DFT results

Task: estimate the HSE result for aluminum incorporated on the magnesium sublattice (site 3 of 3) in Mg3Cd3S5Se [Pm] (1/6 substitution) (remark: doubtful: it includes the strain energy of another functional's geometry).
Answer: energy of substitution 2.34 eV